DFT results

Formula & Symmetry & Case & Method & Remark & Electron effective mass [m_e] \\
\hline
CdHfTiO₅ & Cmc2₁ & - & WC & doubtful & 3.62 \\
BeTlSbCl6 & P3 & - & HSE12s & - & 1.33 \\
NaSc₂NbN₄ & Fmm2 & - & GGA-PBEsol & doubtful & 1.84 \\
W2S3Te & P2/m & sheet, 2 layers & HISS & - & 0.53 \\
ordered ZnSn₀.₅Ge₀.₅O₃ & R3 & - & HSE & - & 0.24 \\
LaYNi₂O₅ & Pm & - & r²SCAN & - & 2.21 \\
ordered GaSe₀.₅S₀.₅ & Pm & freestanding sheet, number of layers: 2 & HSE12s & doubtful & 0.42 \\
Sb4S3Se3 & Pmc21 & - & DFT-LDA & - & 0.34 \\
BiSbSe₃ & Pmn2₁ & freestanding sheet, number of layers: 2 & DFT-LDA & - & 0.17 \\
SrCdAsI & R-3m & - & optB88-vdW & - & 0.12 \\
ordered InSiTe₀.₅S₂.₅ & - & freestanding sheet & GGA-PBEsol & doubtful & 0.54 \\
NaLiTeF₆ & P312 & - & TASK & - & 2.32 \\
KNaAuAsO₄ & I4̄ & - & r²SCAN & - & 0.45 \\
ordered GeS₀.₅Te₀.₅ & Pmc2₁ & - & SG4 & doubtful: the result may have an error that comes from the set-up or the analysis & 0.43 \\
Ba₃SrTa₂O₉ & P3̄m1 & - & vdW-DF-C09 & doubtful: the result may have an error that comes from the set-up or the analysis & 0.66 \\
TaSbO₅ & Pmc2₁ & - & LAK & - & 0.47 \\